DFT results

Crystal	Space group	Theory	Remark	Ratio of bulk modulus to shear modulus	Longitudinal sound velocity v$_L$ [km s⁻¹]	S-wave velocity V$_S$ [km s⁻¹]	Average sound velocity [km s⁻¹]	Debye temperature (Θ$_D$) [K]	Theoretical minimum κ$_L$ [W/mK]
TlTa3O6(SeO3)2	P-3m1	DFT (r2SCAN)	-	2.40	3.85	1.99	2.23	269	0.71
triclinic Ni15 O28	#1	r2SCAN+U	-	1.46	5.22	3.13	3.46	471	1.3
orthorhombic Li1 O1 Rb1	#62	DFT (r2SCAN)	-	2.59	3.83	1.93	2.17	252	0.65
tetragonal Ga1 Hf2 Zr1	#123	DFT (r2SCAN)	metallic, and in good metals electrons carry most of the heat	1.77	4.25	2.41	2.68	294	0.69
hexagonal Ba2 Mg12 Si7	#174	DFT (r2SCAN)	-	1.34	6.26	3.83	4.23	450	0.99
orthorhombic Al5 Ir1 Pd1 Sr1	#44	DFT (r2SCAN)	metallic, and in good metals electrons carry most of the heat	1.78	4.94	2.80	3.12	348	0.83
Mg3PtO2(BO3)2	C2/m	DFT (r2SCAN)	-	1.99	7.11	3.90	4.34	605	1.8
hexagonal Sb6 Ti6 Zr1	#191	DFT (r2SCAN)	metallic, and in good metals electrons carry most of the heat	1.49	5.29	3.15	3.48	382	0.88
monoclinic Ir1 Pd1 Te4	#10	r2SCAN+rVV10	metallic, and in good metals electrons carry most of the heat	1.96	3.34	1.84	2.05	210	0.46
tetragonal C2 Cr1 La2	#136	DFT (r2SCAN)	metallic, and in good metals electrons carry most of the heat	1.66	5.06	2.93	3.25	376	0.92
HfZr2InC	P4/mmm	DFT (r2SCAN)	metallic, and in good metals electrons carry most of the heat	1.77	5.40	3.07	3.41	382	0.91
SrRuTeO6	P312	DFT (r2SCAN)	-	2.27	5.52	2.91	3.25	400	1.1
orthorhombic Au1 Eu1 In4	#63	DFT (r2SCAN)	metallic, and in good metals electrons carry most of the heat	2.34	3.13	1.63	1.83	186	0.42
monoclinic O6 Ti1 V2	#12	r2SCAN+U	-	4.13	6.90	2.95	3.34	428	1.3
orthorhombic Ba5 Si6	#65	DFT (r2SCAN)	metallic, and in good metals electrons carry most of the heat	1.70	4.05	2.33	2.58	248	0.51
tetragonal Co2 Dy1 Si2	#139	DFT (r2SCAN)	metallic, and in good metals electrons carry most of the heat	1.46	6.27	3.75	4.15	509	1.3